{"formula": "HfTe2", "sg": "P6_3mc, no. 186", "case": "-1.6% (0001) biaxial strain", "xc": "r2SCAN+D3(BJ)", "calculated band gap [eV]": 0.00}
{"formula": "C2H5Cl", "sg": "P2_1/c, no. 14", "case": "under an applied pressure of 2 GPa", "xc": "TASK", "calculated band gap [eV]": 6.86}
{"formula": "Sr3VN3", "sg": "Cmcm", "case": "on the lattice of Sr3NbN3", "xc": "HSE", "calculated band gap [eV]": 1.78}
{"formula": "SnP", "sg": "R-3m, no. 166", "xc": "HSE06+D3(BJ)", "remark": "doubtful", "calculated band gap [eV]": 0.25}
{"formula": "LaI3", "case": "nanosheet", "xc": "GGA-PBEsol", "calculated band gap [eV]": 2.07}
{"formula": "CFN", "sg": "Imm2", "case": "at 1 GPa", "xc": "r2SCAN+D3(BJ)", "calculated band gap [eV]": 6.30}
{"formula": "PdAuSn", "sg": "R3m, no. 160", "xc": "r²SCAN", "calculated band gap [eV]": 0.00}
{"formula": "ZrVW", "sg": "Imma", "case": "+1.2% uniaxial strain along [001]", "xc": "GGA-PBEsol", "calculated band gap [eV]": 0.00}
{"formula": "beta-O", "xc": "HSE06+D3(BJ)", "calculated band gap [eV]": 4.45}
{"formula": "Cs3AsO2S2", "sg": "Imm2, no. 44", "xc": "LDA", "calculated band gap [eV]": 2.66}
{"formula": "Cu2SiSe4", "sg": "I-42m, no. 121", "case": "+0.8% (110) biaxial strain", "xc": "HSE", "calculated band gap [eV]": 0.00}
{"formula": "RbLiWO4", "sg": "P6_3, no. 173", "case": "in the unit cell of RbLiCrO4", "xc": "evGW@r2SCAN", "calculated band gap [eV]": 7.67}
{"formula": "Mg6SSeTe4", "sg": "P3m1, no. 156", "xc": "HSE", "calculated band gap [eV]": 2.66}
{"formula": "C10H4F2O2Se", "sg": "Pnma, no. 62", "xc": "r2SCAN+rVV10", "calculated band gap [eV]": 3.22}
{"formula": "CBrN", "sg": "Imm2, no. 44", "xc": "HSE03", "calculated band gap [eV]": 6.08}
{"formula": "WRhPd6", "sg": "P4/mmm", "xc": "LDA", "calculated band gap [eV]": 0.00}
{"formula": "Nb2W3", "sg": "R-3m, no. 166", "xc": "HSE", "calculated band gap [eV]": 0.00}
{"formula": "Lu2NiZnO6", "sg": "C2/m", "case": "on the lattice of La2NiZnO6", "xc": "HSE", "calculated band gap [eV]": 2.40}
{"formula": "Lu2S3", "sg": "R-3m, no. 166", "case": "ε_biax = +2% in the (0001) plane, all other strains zero", "xc": "HSE06+D3", "calculated band gap [eV]": 3.20, "measured": "unstrained Lu2S3 (corundum, R-3c): band gap = 3.18 eV"}
{"formula": "Y4Ag4Se3STe4", "sg": "Pm, no. 6", "xc": "DD-PBE0", "calculated band gap [eV]": 2.21}
{"formula": "Hf3Zr3PtCu", "sg": "R3", "xc": "HSE12s+SOC", "calculated band gap [eV]": 0.00}
{"formula": "CH3N3O2Se", "sg": "P-1, no. 2", "case": "under an applied pressure of 6 GPa", "xc": "DSH", "calculated band gap [eV]": 6.57}
{"formula": "BeZnHg4S2Se4", "sg": "Cm, no. 8", "xc": "HSE", "calculated band gap [eV]": 1.04}
{"formula": "Cd4PbS3Te2", "sg": "Cm, no. 8", "xc": "LDA", "calculated band gap [eV]": 1.15}
{"formula": "Mg3VNi4", "sg": "R-3m, no. 166", "case": "ε_[11-20] = -0.8%, uniaxial", "xc": "BEEF-vdW", "calculated band gap [eV]": 0.00}
{"formula": "In2Te", "sg": "Fmm2", "xc": "revTPSS", "calculated band gap [eV]": 0.00}
{"formula": "Cd2Hg3S5", "sg": "R3m", "case": "+2.4% uniaxial strain along [1-100]", "xc": "SOGGA", "calculated band gap [eV]": 0.00}
{"formula": "Nb2Sn2S7Se", "sg": "P3m1", "xc": "TM", "calculated band gap [eV]": 0.00}
{"formula": "inverse perovskite Ti3InN", "case": "[001] axis strained by -2.4%, remaining dimensions unchanged", "xc": "HSE", "calculated band gap [eV]": 0.00}
{"formula": "C6H4S4", "sg": "P-1, no. 2", "case": "under an applied pressure of 4.5 GPa", "xc": "HSE06+D3", "calculated band gap [eV]": 2.24}
{"formula": "Sc2TaNbO8", "sg": "Pnc2, no. 30", "case": "under an applied pressure of 4 GPa", "xc": "HSE", "calculated band gap [eV]": 4.53}
{"formula": "PtPdAuGa", "sg": "P4mm, no. 99", "xc": "r²SCAN", "calculated band gap [eV]": 0.00}